r2SCAN gives tetragonal Nb3RhIr2 (P4/mmm) a reflectance (450 nm) of 61 %, a reflectance (550 nm) of 59 %, a reflectance (633 nm) of 55 % and a reflectance (650 nm) of 54 %.